First-principles data

Q: What does r2SCAN meta-GGA give for a Co$_{\mathrm{Al}}$ center in cubic NiAl (nickel monoaluminide) (space group No. 221) (remark: not checked against measurements)?
A: The Co impurity formation energy, referenced to bulk Co and bulk Al is 1.52 eV.

Task: estimate the optB88-vdW//rev-vdW-DF2 result for the surface reaction CHCC_ads → CH_ads + C2_ads over Mo(110) (remark: the same calculation in rev-vdW-DF2 missed its lab check).
Answer: reaction barrier measured from the adsorbed reactant 0.47 eV

Task: estimate the HSE06 on r2SCAN geometries result for an In atom (bonded to 5 O; to 6 O without the defect; 2.26 Å from the defect) at an O vacancy (charge 0; the missing O was bonded to 2 In, 1 Ga and 1 Zn; nearest metals Ga at 1.6 Å, In at 1.9 Å, Zn at 2.0 Å, In at 2.3 Å and In at 3.6 Å) in non-crystalline InGaZnO$_4$ formed by cooling at 270 kelvin per picosecond (remark: such values missed their lab check, which had only other elements; a learned potential made the glass).
Answer: ¹¹⁵In nuclear quadrupole coupling constant (C_Q) 234 MHz

Task: estimate the r2SCAN with HSE06 band edges result for a H$_{\mathrm{O}}$ center in hexagonal lanthana (on the 1a site with 6 La + 6 O neighbours at a mean 2.94 Å) (remark: a lower state may be missing; a further charge may be stable; this method missed its lab check).
Answer: maximum stable charge state 1 e